Task: estimate the DFT (r2SCAN) result for KSc3Zr2S6 in No. 166.
Answer: ρ_calc 3.90 g cm⁻³, formation energy with respect to competing phases 116 meV/atom, cohesive energy (E_coh) 5.39 eV per atom and Fermi-level density of states 0.49 per eV per atom